Calculated properties

Mo(110) (clean surface), reaction C4H10O3P* → C4H9* + HO3P* at a full inhibitor layer of butylphosphonic acid (bound by BuPO3H2 → PC4H10O3* + ½ H2; 5.9 per nm²), surface cell area 1.54 nm² by transition-state theory on rev-vdW-DF2//r2SCAN+rVV10 (remark: r2SCAN+rVV10 missed its lab check on layers' densities and losses; a lower path may exist; a structure isn't fully relaxed; faster ways of decomposing weren't searched; other bonds change too; the product can fall back, so it assumes a further step that takes 1 s; the products may lie far above their lowest places; with estimated vibrations) -> base-10 logarithm of the per-site net rate in s⁻¹ at 150 °C, assuming no competing reactions -59.2, base-10 logarithm of the per-site net rate in s⁻¹ at 250 °C, assuming no competing reactions -47.9, base-10 logarithm of the per-site net rate in s⁻¹ at 350 °C, assuming no competing reactions -40.2, base-10 logarithm of the per-site net rate in s⁻¹ at 450 °C, assuming no competing reactions -34.7
amorphous Si3N4 with 4.3 NH2 and 4.3 NH per nm², reaction N-H* + Ru(tmm)(CO)3 → N-Ru(CO)3(tmm·H)* (Ru(tmm)(CO)3 = tricarbonyl(trimethylenemethane)ruthenium) at a full inhibitor layer of hexafluoroacetylacetone (enol) (bound by Hhfac + NH2* → C5HO2F6* + NH3; 1.7 per nm²), less one molecule per cell,, 1.16 nm² cell, gas at 10 Pa by transition-state theory on ωB97M-V//r2SCAN+rVV10 (remark: not checked against measurements; its edge-sharing tetrahedra may be unusually reactive; one patch of a glass that a learned potential made; the product can fall back, so it assumes a further step that takes 1 s; the slab has a lower form; with estimated vibrations) -> base-10 logarithm of the per-site net rate in s⁻¹ at 150 °C, assuming no competing reactions -8.6, base-10 logarithm of the per-site net rate in s⁻¹ at 250 °C, assuming no competing reactions -9.3, base-10 logarithm of the per-site net rate in s⁻¹ at 350 °C, assuming no competing reactions -10.0
a-SiO2 with a surface OH coverage of 4.1 per nm², reaction [CH3O3S]* + MoO2Cl2 → Cl* + [CH3O3S]MoO2Cl at a full inhibitor layer of methanesulfonic acid (bound by MeSO3H + OH* → CH3SO3* + H2O; 3.4 per nm²), A = 1.45 nm², P = 10 Pa by transition-state theory on optB88-vdW//r2SCAN+rVV10 (remark: not checked against measurements; an unconfirmed saddle; one patch of a glass that a learned potential made; the slab has a lower form; with estimated vibrations) -> base-10 logarithm of the per-site net rate in s⁻¹ at 250 °C, assuming no competing reactions -10.0, base-10 logarithm of the per-site net rate in s⁻¹ at 400 °C, assuming no competing reactions -7.8, base-10 logarithm of the per-site net rate in s⁻¹ at 550 °C, assuming no competing reactions -6.4
amorphous Al2O3 with 7.2 OH per nm², reaction O-H* + MoO2Cl2 → O-MoO2Cl* + HCl at a full inhibitor layer of butylphosphonic acid (bound by BuPO3H2 + OH* → PC4H10O3* + H2O; 5.4 per nm²), less one molecule per cell,, 1.11 nm² cell, gas at 10 Pa by transition-state theory on rev-vdW-DF2//r2SCAN+rVV10 (remark: not checked against measurements; a higher saddle may lie on the way; one patch of a glass that a learned potential made; the reference layer relaxed to a lower form; the slab has a lower form; with estimated vibrations) -> base-10 logarithm of the per-site net rate in s⁻¹ at 250 °C, assuming no competing reactions -2.2, base-10 logarithm of the per-site net rate in s⁻¹ at 400 °C, assuming no competing reactions -2.0, base-10 logarithm of the per-site net rate in s⁻¹ at 550 °C, assuming no competing reactions -1.8
a-HfO2 with a surface OH coverage of 6.7 per nm², reaction [C5H13O2Si]* + Ru(tmm)(CO)3 → [C5H13O2Si]Ru(tmm)(CO)2* + CO (Ru(tmm)(CO)3 = tricarbonyl(trimethylenemethane)ruthenium) at a full inhibitor layer of trimethoxy(propyl)silane (bound by Si(nPr)(OMe)3 + H* → SiC5H13O2* + CH4O; 2.5 per nm²), less one molecule per cell,, A = 1.19 nm², P = 10 Pa by transition-state theory on ωB97M-V//r2SCAN+rVV10 (remark: not checked against measurements; an unconfirmed saddle; one patch of a glass that a learned potential made; with estimated vibrations) -> base-10 logarithm of the per-site net rate in s⁻¹ at 150 °C, assuming no competing reactions -12.9, base-10 logarithm of the per-site net rate in s⁻¹ at 250 °C, assuming no competing reactions -10.8, base-10 logarithm of the per-site net rate in s⁻¹ at 350 °C, assuming no competing reactions -9.3
hydroxylated monoclinic ZrO2(-111), with 4.5 bridging OH per nm², carrying the product of O-H* + Ru(tmm)(CO)3 → O-Ru(CO)3(tmm·H)*, reaction Ru(CO)3(tmm·H)* + H2 → Ru(CO)2(tmm·H)(H2)* + CO, 1.33 nm² cell, gas at 10 Pa by transition-state theory on HSE06-D3(BJ)//r2SCAN+rVV10 (remark: not checked against measurements; a lower path may exist; the ligand could probably leave far faster unaided) -> base-10 logarithm of the per-site net rate in s⁻¹ at 150 °C, assuming no competing reactions -5.6, base-10 logarithm of the per-site net rate in s⁻¹ at 250 °C, assuming no competing reactions -3.5, base-10 logarithm of the per-site net rate in s⁻¹ at 350 °C, assuming no competing reactions -2.1, base-10 logarithm of the per-site net rate in s⁻¹ at 450 °C, assuming no competing reactions -1.1
bare TiN(100), reaction C2H3O2* → C2H3O* + O* at a full inhibitor layer of acetic acid (bound by AcOH → C2H3O2* + ½ H2; 5.6 per nm²), 1.78 nm² cell by transition-state theory on optB88-vdW//r2SCAN+rVV10 (remark: r2SCAN+rVV10 missed its lab check on layers' densities and losses; faster ways of decomposing weren't searched; the product can fall back, so it assumes a further step that takes 1 s; the products may lie far above their lowest places) -> base-10 logarithm of the per-site net rate in s⁻¹ at 150 °C, assuming no competing reactions -23.0, base-10 logarithm of the per-site net rate in s⁻¹ at 250 °C, assuming no competing reactions -18.6, base-10 logarithm of the per-site net rate in s⁻¹ at 350 °C, assuming no competing reactions -15.6, base-10 logarithm of the per-site net rate in s⁻¹ at 450 °C, assuming no competing reactions -13.5
bare Ru(0001), reaction [C2H5O]* + HfCp(NMe2)3 → NMe2* + [C2H5O]Hf(C5H5)(NMe2)2 (HfCp(NMe2)3 = (cyclopentadienyl)tris(dimethylamido)hafnium) at a full inhibitor layer of ethanol (bound by EtOH → C2H5O* + ½ H2; 5.7 per nm²), less one molecule per cell,, 1.57 nm² cell, gas at 10 Pa by transition-state theory on optB88-vdW//r2SCAN+rVV10 (remark: not checked against measurements; from a constrained structure, not a true saddle; the products lie above the transition state; the separated products may be too high; with estimated vibrations) -> base-10 logarithm of the per-site net rate in s⁻¹ at 150 °C, assuming no competing reactions -7.0, base-10 logarithm of the per-site net rate in s⁻¹ at 250 °C, assuming no competing reactions -7.0, base-10 logarithm of the per-site net rate in s⁻¹ at 350 °C, assuming no competing reactions -6.9
Cu(111) (clean surface), reaction CF3COOH → O2CCF3* + H*, A = 0.88 nm², P = 10 Pa by transition-state theory on optB88-vdW//r2SCAN+rVV10 (remark: r2SCAN+rVV10 missed its lab check on sticking probabilities; assumes that the H is carried off) -> base-10 logarithm of the per-site net rate in s⁻¹ at 150 °C, assuming no competing reactions 0.7, base-10 logarithm of the per-site net rate in s⁻¹ at 250 °C, assuming no competing reactions 0.6, base-10 logarithm of the per-site net rate in s⁻¹ at 350 °C, assuming no competing reactions 0.6, base-10 logarithm of the per-site net rate in s⁻¹ at 450 °C, assuming no competing reactions 0.6
a-Ta2O5 with a surface OH coverage of 4.7 per nm², reaction [C5H13O2Si]* + Ru(tmm)(CO)3 → [C5H13O2Si]Ru(tmm)(CO)2* + CO (Ru(tmm)(CO)3 = tricarbonyl(trimethylenemethane)ruthenium) at a full inhibitor layer of trimethoxy(propyl)silane (bound by Si(nPr)(OMe)3 + H* → SiC5H13O2* + CH4O; 1.6 per nm²), A = 1.27 nm², P = 10 Pa by transition-state theory on optB88-vdW//r2SCAN+rVV10 (remark: not checked against measurements; an unconfirmed saddle; one patch of a glass that a learned potential made; the slab has a lower form; with estimated vibrations) -> base-10 logarithm of the per-site net rate in s⁻¹ at 150 °C, assuming no competing reactions -12.9, base-10 logarithm of the per-site net rate in s⁻¹ at 250 °C, assuming no competing reactions -10.5, base-10 logarithm of the per-site net rate in s⁻¹ at 350 °C, assuming no competing reactions -8.9
H-passivated Si(100)-2×1 with each dimer atom bonded to one H, reaction Si2H6 → SiH2(SiH3)* + H* (opening one of the surface's Si-Si bonds), A = 1.18 nm², P = 10 Pa by transition-state theory on HSE06-D3(BJ)//r2SCAN+rVV10 (remark: r2SCAN+rVV10 missed its lab check on sticking probabilities; with estimated vibrations) -> base-10 logarithm of the per-site net rate in s⁻¹ at 150 °C, assuming no competing reactions -19.7, base-10 logarithm of the per-site net rate in s⁻¹ at 250 °C, assuming no competing reactions -15.6, base-10 logarithm of the per-site net rate in s⁻¹ at 350 °C, assuming no competing reactions -12.9, base-10 logarithm of the per-site net rate in s⁻¹ at 450 °C, assuming no competing reactions -10.8
W(110) (clean surface), reaction OctPO3H2 → C8H18O3P* + H* (by C-H scission; OctPO3H2 = octylphosphonic acid), A = 1.48 nm², P = 10 Pa by transition-state theory on rev-vdW-DF2//r2SCAN+rVV10 (remark: this method missed its lab check on sticking probabilities; assumes that the H is carried off; crowded by its periodic images; with estimated vibrations) -> base-10 logarithm of the per-site net rate in s⁻¹ at 150 °C, assuming no competing reactions 4.2, base-10 logarithm of the per-site net rate in s⁻¹ at 250 °C, assuming no competing reactions 4.2, base-10 logarithm of the per-site net rate in s⁻¹ at 350 °C, assuming no competing reactions 4.2, base-10 logarithm of the per-site net rate in s⁻¹ at 450 °C, assuming no competing reactions 4.1